Computed values

Formula; Space group; Functional; Remark; top zone-centre optical mode [1/cm]
Hf2Co2In; P4/mbm; DFT-PBEsol; without LO-TO splitting; 231